DFT results

crystal & case & functional & remark & result \\
\hline
amorphous In-Ga-Zn-O (In:Ga:Zn = 1:3:6) & O atom (bonded to 1 In, 1 Ga and 2 Zn; 3.43 Å from the defect) at an O vacancy holding one H (charge +1; as H on metal; the missing O was bonded to 2 Ga and 1 Zn; nearest metals Ga at 1.8 Å, Zn at 2.3 Å, Ga at 2.3 Å, Zn at 3.1 Å and Ga at 3.1 Å) & DFT (r2SCAN) & such values missed their lab check; a learned potential made the glass & ¹⁷O quadrupolar coupling constant C_Q -2.53 MHz; quadrupolar asymmetry 0.89 \\
bare (0001)-oriented ruthenium surface & Cl atom (in Cl2MoO; bonded to Mo, and to Ru of the surface) of the adsorbed product of the step MoO2Cl2 → MoOCl2* + O*, θ = 0.99 nm⁻² & r²SCAN ΔSCF on r²SCAN+rVV10 geometries & its lab check passed, but had no case like this; the product may have lower forms & Cl 2p3/2 core-level binding energy (CLBE, Fermi-level reference, aligned to one measured peak) 198.86 eV \\